DFT results

[r2SCAN+rVV10] RhSeBr (space group P21/m): shortest Rh–Se bond length = 2.42 Å, shortest Rh–Br bond length = 2.62 Å
[r2SCAN+rVV10] trigonal CeHICl (space group P-3m1, no. 164): shortest Ce–H bond length = 2.35 Å, shortest Ce–Cl bond length = 2.90 Å, shortest H–I bond length = 3.19 Å
[r2SCAN+rVV10] monoclinic NaInSnBr4 (space group P21/m, no. 11): shortest Sn–Br bond length = 2.71 Å, shortest Na–Br bond length = 2.74 Å, shortest In–Br bond length = 2.87 Å
[r2SCAN] tetragonal CaRuGe (space group P4/nmm, no. 129): shortest Ru–Ge bond length = 2.48 Å, shortest Ca–Ru bond length = 3.00 Å
[r2SCAN+rVV10] tetragonal AgGaSiSe4 (space group I-4, no. 82): shortest Si–Se bond length = 2.29 Å, shortest Ga–Se bond length = 2.42 Å, shortest Ag–Se bond length = 2.63 Å
[r2SCAN+rVV10] RbK6O2 (space group Ibam): shortest K–O bond length = 2.55 Å, shortest Rb–K bond length = 4.80 Å
[r2SCAN+rVV10] triclinic C19H11Br2NO (space group P-1, no. 2): shortest C–H bond length = 1.08 Å, shortest C–O bond length = 1.22 Å, closest C–C contact distance = 1.38 Å, shortest C–N bond length = 1.40 Å, shortest C–Br bond length = 1.90 Å
[r2SCAN+rVV10] tetragonal Y5SiBi4 (space group I4/m, no. 87): shortest Y–Si bond length = 2.93 Å, shortest Y–Bi bond length = 3.11 Å
[r2SCAN+rVV10] monoclinic Cs3Ce2AcS6 (space group C2/m, no. 12): shortest Ce–S bond length = 2.89 Å, shortest Ac–S bond length = 2.99 Å, shortest Cs–S bond length = 3.48 Å
[r2SCAN] tetragonal La2Cu2AsO2Te (space group P4mm, no. 99): shortest La–O bond length = 2.35 Å, shortest Cu–As bond length = 2.43 Å, shortest Cu–Te bond length = 2.69 Å
[r2SCAN+rVV10] trigonal TiTeS (space group P3m1, no. 156): shortest Ti–S bond length = 2.40 Å, shortest Ti–Te bond length = 2.79 Å
[r2SCAN+rVV10] rhombohedral K2BaCdBr6 (space group R3, no. 146): shortest Cd–Br bond length = 2.77 Å, shortest Ba–Br bond length = 3.13 Å, shortest K–Br bond length = 3.20 Å
[r2SCAN+rVV10] monoclinic Pb7Sb8S19 (space group C2/c, no. 15): shortest Sb–S bond length = 2.42 Å, shortest Pb–S bond length = 2.77 Å
[r2SCAN] rhombohedral RhTi3Te6 (space group R-3, no. 148): shortest Rh–Te bond length = 2.72 Å, shortest Ti–Te bond length = 2.76 Å
[r2SCAN] tetragonal MnFe3Co4 (space group P4/mmm, no. 123): shortest Fe–Co bond length = 2.45 Å, shortest Mn–Co bond length = 2.48 Å
[r2SCAN] orthorhombic Rh3Pt5 (space group Cmmm, no. 65): shortest Rh–Pt bond length = 2.73 Å, closest Rh–Rh contact distance = 2.74 Å, closest Pt–Pt contact distance = 2.75 Å
[r2SCAN+rVV10] monoclinic ScCr2Te4 (space group C2/m, no. 12): shortest Cr–Te bond length = 2.72 Å, shortest Sc–Te bond length = 2.89 Å
[r2SCAN] tetragonal Ni14GaAl (space group P4/mmm, no. 123): closest Ni–Ni contact distance = 2.45 Å, shortest Ni–Al bond length = 2.48 Å, shortest Ni–Ga bond length = 2.48 Å
[r2SCAN] Nb4V2Si5 (space group Ibam): shortest V–Si bond length = 2.47 Å, closest Si–Si contact distance = 2.49 Å, shortest Nb–Si bond length = 2.50 Å
[r2SCAN] orthorhombic SrPd2Ge (space group Pmmn, no. 59): shortest Pd–Ge bond length = 2.56 Å, shortest Sr–Pd bond length = 3.15 Å
[r2SCAN] LiHfF5 (space group C2/c): shortest Li–F bond length = 1.84 Å, shortest Hf–F bond length = 1.98 Å
[r2SCAN] NiCu3 (space group Pm-3m): shortest Ni–Cu bond length = 2.51 Å
[r2SCAN] TaPd6Ag (space group P4/mmm): closest Pd–Pd contact distance = 2.73 Å, shortest Ta–Pd bond length = 2.73 Å, shortest Pd–Ag bond length = 2.79 Å
[r2SCAN] orthorhombic MgZnGa2 (space group Pnma, no. 62): shortest Zn–Ga bond length = 2.56 Å, closest Ga–Ga contact distance = 2.58 Å, shortest Mg–Ga bond length = 2.87 Å